Calculated properties

With RPBE on rescaled rev-vdW-DF2 geometries, we obtain for substitutional N at the Ti site 0.2 Å below the Si/Ti-terminated Ti5Si3(0001) surface (N relaxes off the site) (remark: the same calculation in rev-vdW-DF2 missed its lab check on pure metals) a ΔE_sub (N from NH3(g) − 3/2 H2(g), Ti to Ti(s)) of -0.35 eV and a ΔE_seg (this site minus the equivalent site at 5.1 Å depth) of -1.62 eV.
Calculations on the reaction Si-C + HF → Si-F + H-C of one molecule with one Si-C bond in amorphous SiOCN (hydrogen content 11 at.%, cell composition Si40O40N18C10H14) (at one 1.84 Å bond picked as typical, with the attacked Si bonded to 1 O and 3 C, and the leaving C to 2 H and 2 Si at angles of 105°, 109° and 114° to the bond, in the product) with r²SCAN+rVV10 (remark: the glass is a bond-switching model) yield a net Bader charge of the silicon atom under attack of 2.98 e, a q_Bader(leaving C) of -0.69 e, a Bader charge of the molecule-derived F of -0.87 e and an AIM charge on the hydrogen atom being transferred of 0.01 e.
Calculations on an O atom (neighbours Ga at 1.88 Å (which has 4 O), In at 2.12 Å (5 O), In at 2.18 Å (5 O); 2.89 Å from the defect) at an O vacancy (charge +2; the missing O was bonded to 3 In; nearest metals In at 2.3 Å, In at 2.4 Å, In at 3.0 Å, Ga at 3.5 Å and In at 3.6 Å) in amorphous InGaZnO4 of low density (5.53 g/cm³) with LAK on r²SCAN geometries (remark: such values missed their lab check; a learned potential made the glass; includes a lasting rearrangement of the glass; the sign means little, as η is near 1) yield a ¹⁷O quadrupolar coupling constant C_Q of -4.04 MHz and a η (EFG) of 0.98.
Calculations on the P21/c monoclinic phase of HfO2 with Ti dopants occupying 6.25% of cation sites (clamped to the polar phase's (001) plane at +2% biaxial strain, in its own lowest orientation, one quasi-random Hf30Ti2O64 cell) with DFT (r2SCAN) (remark: not checked against measurements) yield a shortest axis of the pseudocubic unit cell of 5.109 Å, an intermediate axis length of the pseudocubic unit cell of 5.111 Å and a length of the longest pseudocubic cell edge of 5.347 Å.
Calculations on a two-atom system of uncharged Cl and Ni in free space (lowest electronic state found, classical scattering by the repulsive part of the potential, by centre-of-mass energy) with scalar-relativistic LDA (remark: not checked against measurements) yield a momentum-transfer cross section at 100 eV of 2.86 Å², a momentum-transfer cross section at 300 eV of 1.75 Å², a momentum-transfer cross section at 1000 eV of 0.942 Å² and a momentum-transfer cross section at 3000 eV of 0.448 Å².
Calculations on the elementary step Ta(NH)F3* → Ta(HF)NF2* on the N termination of ε-TaN(10-11) with optB88-vdW//rev-vdW-DF2 (remark: the same calculation in rev-vdW-DF2 missed its lab check; a lower path, on which other bonds change too, may exist; the barrier may be too low, as DFT didn't follow the whole path; a much lower path may exist) yield an Ea from the adsorbed reactant of 2.49 eV.
With rev-vdW-DF2, we obtain for the elementary step *BN → *B + *N on Ru(0001) a B-N separation at the saddle point for the dissociating bond of 2.05 Å, a ν_imag of the transition state (magnitude, slab frozen) of 380 1/cm, a net Bader charge of the adsorbate at the transition state of -0.68 e and a ZPE(TS) − ZPE(reactant state) of -0.04 eV.
Calculations on the gas-phase reaction SbH2(SMe) → SbH + MeSH with CCSD(T)//PBE0-D3(BJ) (remark: not checked against measurements) yield an enthalpy change of the reaction at 298 K of 126.9 kJ mol⁻¹.
With DFT (r2SCAN), we obtain for Al substituting for Mo at the coincidence interface of tetragonal MoSi2(110) with Ti-terminated TiN(111) (one solute atom per 0.71 nm², matched at 4:9 surface cells, rotated by 0.1°, TiN strained by 0.9% and 0.6%) (remark: not checked against measurements; an idealized interface, with no sites tried inside the TiN; the conductor would break within itself first) a FS segregation energy on the TiN side of the fracture with respect to substitutional solute in bulk MoSi2 (negative favors segregation) of -2.45 eV.
Calculations on the gas-phase reaction MoO2F2 + HCl → MoO2ClF + HF with ωB97M-V//ωB97X-D3(BJ) yield an Eckart tunneling coefficient of the highest-lying transition state at 100 °C of 1.2, an Eckart tunneling coefficient of the highest-lying transition state at 200 °C of 1.1, an Eckart tunneling coefficient of the highest-lying transition state at 300 °C of 1.1 and an Eckart tunneling coefficient of the highest-lying transition state at 400 °C of 1.1.
With LC-ωPBE-D3(BJ)/SMD//B3LYP-D4 with no outer waters, we obtain for the aqueous conversion of [Co(NH3)6]²⁺ (octahedral, quartet) to [Co(NH3)6]²⁺ (octahedral, doublet) (remark: not checked against measurements) a standard Gibbs free energy change at 25 °C of 27.6 kJ mol⁻¹.
Calculations on random substitution of zirconium by silicon in cubic zirconium mononitride (ZrN) in Fm-3m (2.9 per 100 lattice sites, or 6% of the Zr sites, atoms at rest, averaged over directions) with LDA + Kubo-Greenwood on PBEsol geometries (remark: not checked against measurements) yield a residual resistivity ρ0 of 30.1 uOhm cm and a residual electrical resistivity normalized by defect concentration of 10 μΩ cm per % of sites.
With hybrid DFT (HSE06), we obtain for Cl on O's site in amorphous In-Ga-Zn oxide (In:Ga:Zn = 1:2:1) (at an O site originally bonded to Ga at 1.84 Å, Ga at 1.93 Å, In at 2.10 Å, Zn at 2.30 Å) (remark: a learned potential made the glass; not checked against measurements; one site in one model; the ion has left its site, so it's more like an interstitial near a neutral vacancy; includes a lasting rearrangement of the glass) an Ec − ε(+1/−1) of -0.47 eV.
With ωB97M-V/SMD//B3LYP-D4, we obtain for the aqueous cleavage of the Si-Sn bond of Si(OH)3-SnH3 (a cluster model of SiGeSn) by water (3 further explicit waters, in pure water, associative path) (remark: this method missed its lab check) a gas-phase ΔEel part of the activation Gibbs energy at 25 °C of 72.0 kJ mol⁻¹, a continuum solvation term of the activation Gibbs energy ΔG‡ at 25 °C of -51.2 kJ mol⁻¹, a ZPE correction to the activation free energy at 25 °C of -0.3 kJ mol⁻¹, a ΔH_therm contribution to ΔG‡(25 °C) of 2.1 kJ mol⁻¹ and an entropy term (-TΔS) of the free energy barrier at 25 °C of 36.4 kJ mol⁻¹.
With optB88-vdW//r²SCAN+rVV10, we obtain for the reaction OH* + Si(nBu)(OH)3 → C4H11O3Si* + H2O (Si(nBu)(OH)3 = butyltrihydroxysilane) on methylated a-SiO2 (SiOCH model) with 2.8 Si-CH3 and 1.4 OH per nm² (1.45 nm² cell) (remark: not checked against measurements; one patch of a glass that a learned potential made; the slab may have a lower form) a ΔE, separated reactants → adsorbed products of -1.11 eV, a reaction energy to the fully separated products, referenced to the separated reactants of -0.78 eV and a reaction energy for desorption of the gaseous product of 0.33 eV.
With r²SCAN+rVV10//rev-vdW-DF2, we obtain for the reaction Al(CH3CH(CH2)CH3)Cl2* → AlCl2* + CH3CH(CH2)CH3* on Al-terminated RuAl(100) (remark: this method puts whole depositions too far uphill) a reaction energy for separately adsorbed reactants and products of 0.83 eV.
Calculations on Ti on Ga's site at the intrinsic stacking fault on (111) in GaSb in F-43m (charge +1) with HSE06 on r²SCAN geometries (remark: not checked against measurements) yield a dopant segregation energy at the site closest to the fault plane, taken from the side of the polar fault with the lower dopant energy, negative values meaning segregation is favored of -0.094 eV.
With ωB97M-V/C-PCM//B3LYP-D4, we obtain for Si–O bond cleavage in Si(OH)3-OSiH3 (a cluster model of SiO2) by HF together with H3O⁺ in aqueous solution (3 further explicit waters, etchant at 1 mol/L, its parts already together, an alternative to the lowest path found, associative path) (remark: this method missed its lab check) a Gibbs free energy barrier at 25 °C (largest rise from the reactants or any preceding minimum) of 72.0 kJ mol⁻¹.
With hybrid DFT (HSE06), we obtain for a Si dangling bond (backed by two O and one Si) near the interface of SiO2 on Si(001) (model 2) (0.9 Å into the amorphous SiO2 from interface 1) (remark: one site in one model; this method missed its lab check) an isotropic HFCC (29Si) of the atom with the largest spin population, charge state 0 of -697.1 MHz.
With r²SCAN-D4//ωB97X-D3(BJ), we obtain for the gas-phase dissociative electron attachment e⁻ + Ga(NMe2) → Ga⁻ + NMe2 (remark: not checked against measurements; an atom's spin-orbit lowering may be too small) a thermodynamic energy threshold E_thr at 0 K of 2.56 eV.
With DFT (r2SCAN), we obtain for an In atom (bonded to 7 O; 3.60 Å from the defect) at an O vacancy holding one H (charge +1; as H on metal; the missing O was bonded to 3 In; nearest metals In at 1.9 Å, In at 2.0 Å, In at 2.9 Å, In at 3.6 Å and In at 3.7 Å) in In2O3 with an amorphous structure (remark: not checked against measurements; a learned potential made the glass; without the cell's charged background, about 0.2 eV higher per unit of positive charge; with the core hole its sign may differ) an initial-state In 1s core-level binding energy shift relative to the In average in the defect-free film of -0.01 eV and a defect-induced initial-state shift in the In 1s binding energy of the same atom of -0.01 eV.
Calculations on the reaction SiHF2* → SiF2* + H* on Mo(321) with r²SCAN+rVV10//rev-vdW-DF2 (remark: not checked against measurements) yield a reaction energy for separately adsorbed reactants and products of -0.28 eV.
Calculations on scission of C2H5* into C2H4* and H* on the (100) face of the δ phase of Ni2Si terminated by Ni (axes b < a < c) with rev-vdW-DF2 (remark: not checked against measurements) yield a reaction energy for separately adsorbed reactants and products of -0.16 eV.
Calculations on isobutene adsorbed on bare Cu(111) (coverage 1.14 per nm², intact) with r²SCAN+rVV10 (remark: this method missed its lab check) yield an adsorption energy, defined as E(adsorbate/surface) − E(surface) − E(free adsorbate) of -0.70 eV.